crystal & case & theory & remark & result \\
\hline
SiHCl3 adsorbed on hydroxylated rutile SnO2(110), with 4.7 terminal OH and 4.7 bridging OH per nm² & coverage 0.78 per nm², intact & r²SCAN+rVV10 & - & net Bader charge on the adsorbate 0.00 e; vacuum level shift on adsorption 0.23 eV \\
TaI5 adsorbed on the Al-terminated Al3Ta(110) surface pre-covered by 17.2 H nm⁻² & in-plane cell area 1.4 nm² & rev-vdW-DF2 & the surface itself rearranges; it may split as it lands; the search may have missed a lower arrangement of the layer; may include a further rebuilding of the surface & net Bader charge on the adsorbate -0.35 e; work function change on adsorption 0.24 eV; highest harmonic wavenumber of the adsorbate 198 cm-1 \\